Calculated properties

Q: What does harmonic transition-state theory on RPBE//rev-vdW-DF2 give for the reaction Ru(tmm)(CO)3* → Ru(CO)3* + tmm* on Ru(10-15) precovered with 8.9 O per nm² (1.69 nm² cell, tmm: trimethylenemethane) (remark: the layer rearranges into a higher form than its reference, and a lower one may exist; an adsorbed state may be short-lived; the layer has a lower arrangement that the search missed; the search may have missed a lower arrangement of the layer; may be too fast, as any rise to the separated fragments isn't counted)?
A: The log10 of the forward rate constant in s⁻¹ at 200 °C is 4.1, the log10 of the forward rate constant in s⁻¹ at 300 °C is 5.9 and the log10 of the forward rate constant in s⁻¹ at 400 °C is 7.1.